Calculated properties

Within PBEsol, tetragonal Fe5Pt3Pd2 (P4/mmm) is found to have a net spin moment of 1.61 Bohr magnetons per atom.